Computed values

- Cs2AgGaF6 [C2/m]: r²SCAN+rVV10 magnetic moment 0.0 μB/atom